Cu2SiS2Se(010) surface (Imm2, no. 44), 16.5 Å film / r2SCAN meta-GGA / electron affinity: 4.1 eV